compound, symmetry, system, functional, electron affinity [eV]
In2NP, P3m1, "(11-20) surface, 5.7 Å film", PBEsol+D3(BJ), 4.6
In3Se2S, -, sheet, DFT-LDA, 4.4